Calculated properties

| Crystal | Symmetry | Method | Mean atomic volume [Å³/atom] |
|---|---|---|---|
| AlIn3NP3 | No. 38 | PET-OMAD-S (machine-learned potential) | 21.4 |
| Mg2N4SiSn | No. 4 | GGA-PBEsol | 12.2 |
| Li4Cu2AgAl | R-3m | PET-OMat-S (machine-learned potential) | 14.0 |
| ordered ZnSe0.2Te0.8 | No. 82 | PET-MAD-S 1.6 (machine-learned potential) | 27.3 |
| CIn2O | No. 156 | GGA-PBE | 17.1 |
| AsSbI6 | R3 | SevenNet-0+D3(BJ) (machine-learned potential) | 39.3 |
| Hf2Si3GeN8 | Cm | GGA-PBEsol | 10.4 |
| BeNi | No. 166 | r2SCAN meta-GGA | 8.7 |